Calculated properties

Co at the coincidence interface of Rh(111) with N-terminated TiN(111), one solute atom per 1.00 nm², matched at 16:13 surface cells, rotated by 13.9°, TiN strained by -0.4% and -0.4% by DFT-r2SCAN (remark: not checked against measurements; an idealized interface, with no sites tried inside the TiN; the host has moments that may be an artifact) => surface segregation energy E_seg^surf relative to substitution in bulk Rh, solute on the TiN fracture surface (negative if bound) -0.78 eV
Rh Σ5 (001) twist GB (fcc) with Cl, Γ = 1/0.72 atoms/nm² by DFT-r2SCAN (remark: not checked against measurements) => E(solute at its most stable site on either fracture surface) − E(solute on a substitutional site in bulk Rh) -5.27 eV
Al at the Rh(111)/β-Si3N4(0001) coincidence interface, one impurity atom per 1.56 nm², near-coincidence match of 25:3 surface cells, in-plane rotation 30°, misfit accommodated by straining Si3N4 2% and 2% by DFT-r2SCAN (remark: not checked against measurements; an idealized interface, with no sites tried inside the Si3N4; the host has moments that may be an artifact) => solute segregation energy to the free Rh fracture surface relative to a substitutional site in bulk Rh (negative if bound) -0.31 eV